Calculated properties

DFT (LDA) predicts that WC-type RuB has a mean atomic volume of 9.7 A^3/atom.